According to DFT-PBEsol, Ga<sub>3</sub>Al<sub>2</sub>BN<sub>6</sub> (Cm) (at 6 GPa) has a mean atomic volume of 9.8 Å³ per atom.

At the DFT-PBEsol level, a 2D sheet of InSbS<sub>3</sub> shows a mean nearest-neighbor separation of 2.507 Å, a vertical distance between the top and bottom atoms of 6.548 Å, an a-axis length of 3.718 Å, a lattice parameter b of 14.38 Å and a mean In-site bond distance (CN = 3) of 2.478 Å.

According to revPBE+D3(BJ), Ge<sub>2</sub>N<sub>2</sub>O (Cmc2<sub>1</sub>) (under biaxial strain of -1% in the (010) plane) has a direction-averaged hole mass m<sub>h</sub> (harmonic mean) of 1.786 m₀, an E(ε) − E(0) of 1.693 meV/atom and a mean in-plane stress (negative in compression) of -2.007 GPa.

At the DFT-PBE level, CdRuP2 (R3m) shows an E<sub>f</sub> of 0.05 eV per atom.

At the revPBE level, Li<sub>4</sub>Au<sub>2</sub>InSn (R3m) shows a density of states within about 0.2 eV of the Fermi energy of 0.299 states/eV per atom.

According to DFT-PBEsol, MoCrC<sub>2</sub> (P6<sub>3</sub>/mmc) has an E<sub>f</sub> of -0.05 eV per atom.

According to PBE+rVV10L, GeSi<sub>2</sub>C<sub>2</sub>Sn (P3m1) (under biaxial strain of +2.25% in the (0001) plane) (remark: doubtful) has a density of states within about 0.4 eV of the Fermi energy of 0.097 states/eV per atom.

According to WC, Au<sub>2</sub>CuInSn<sub>4</sub> (P2/m) (uniaxial strain ε = +2.25% along [100]) has a density of states within about 0.2 eV of the Fermi energy of 0.433 states/eV per atom.

According to MACE-MPA-0 (machine-learned potential), Na4CuO3 (Cc) has an E<sub>f</sub> of -1.20 eV per atom.

At the optB86b-vdW level, CoAg (P-6m2) shows a magnetization M of 0.85 μB per atom.

According to DFT-PBEsol, Cs<sub>3</sub>NbO<sub>8</sub> (I-42m) has an electron band mass of 1.70 m₀.

According to DFT-PBEsol, Pb<sub>3</sub>S<sub>2</sub>Se (I4/mmm) (under biaxial strain of -1% in the (001) plane) has a mean atomic volume of 26.2 Å³ per atom.